1. Ba3MgCdAs2Se2 [R3m]: r2SCAN+rVV10 B0 46 GPa
2. NaNd3CuHf(SO4)4(TeO3)4 [P1]: r2SCAN+U B0 48 GPa
3. TaSn2 [Fddd]: DFT (PBEsol) B0 115 GPa
4. Ru₃Mo [P6̄m2, no. 187]: DFT (r2SCAN) B0 315 GPa
5. Pd₃Si [Pnma, no. 62]: DFT (PBEsol) B0 188 GPa
6. Ni₃Se₄O₁₅ [Cmcm, no. 63]: r2SCAN+U+rVV10 B0 64 GPa
7. Pb2ZrO6 [P42/mnm]: DFT (r2SCAN) B0 167 GPa
8. NiGe₂O₆ [Pnma, no. 62]: DFT (r2SCAN) B0 221 GPa
9. Ca4Bi2Se [Fd-3m]: DFT (r2SCAN) B0 29 GPa
10. VGaB [Cmcm]: DFT (r2SCAN) B0 182 GPa
11. AlLiP₂Se₆ [P3̄1c, no. 163]: DFT (r2SCAN) B0 20 GPa
12. ScBeZnMgNaSe₅ [R3m, no. 160]: DFT (r2SCAN) B0 53 GPa
13. VW4Ge2Si [I4/mcm]: DFT (r2SCAN) B0 263 GPa
14. PdNb₂Ta₄Te [Cmcm, no. 63]: DFT (PBEsol) B0 153 GPa
15. Sc₂B₃C [Cmcm, no. 63]: DFT (r2SCAN) B0 177 GPa
16. Zr₂HfN₄ [I4̄2d, no. 122]: DFT (r2SCAN) B0 202 GPa
17. Mg₄BaTe₄S [P2₁3, no. 198]: r2SCAN+rVV10 B0 31 GPa
18. Ta₁₆CsC₈P₄S₈ [P6̄m2, no. 187]: DFT (r2SCAN) B0 65 GPa
19. Ca₂LiICl₃F [P1̄, no. 2]: r2SCAN+rVV10 B0 14 GPa
20. Hf₂MgCaO₆ [Pmc2₁, no. 26]: DFT (r2SCAN) B0 170 GPa
21. Ba4Sb6O19 [I23]: DFT (r2SCAN) B0 103 GPa
22. Sn₁₅MoGe₁₆Si₃₂ [P4̄, no. 81]: DFT (r2SCAN) B0 73 GPa
23. Pa₂Sr₂O₇ [Fd3̄m, no. 227]: DFT (r2SCAN) B0 109 GPa
24. Nb₄Ba₂O₇ [P4/mmm, no. 123]: DFT (r2SCAN) B0 157 GPa
25. Ac4Ti3O12 [R-3]: DFT (r2SCAN) B0 155 GPa
26. PaCsAs₂ [P6₃/mmc, no. 194]: DFT (r2SCAN) B0 41 GPa
27. Hf₃YN₄ [P6₃/mmc, no. 194]: DFT (r2SCAN) B0 242 GPa
28. Hf₅O₉S [P2₁/c, no. 14]: DFT (r2SCAN) B0 201 GPa
29. Ga₂NiCo [Fm3̄m, no. 225]: DFT (r2SCAN) B0 172 GPa
30. TiFe5Si2 [P4/mmm]: DFT (r2SCAN) B0 252 GPa
31. orthorhombic copper germanate [Pmma, no. 51]: r2SCAN+U B0 52 GPa [measured: bulk modulus 39.5 GPa (orthorhombic, hydrostatic pressure medium, high-pressure X-ray diffraction)]
32. Mn₂Cd₁₃Hg₁₆Li₄Se₃₂ [Cmm2, no. 35]: r2SCAN+rVV10 B0 48 GPa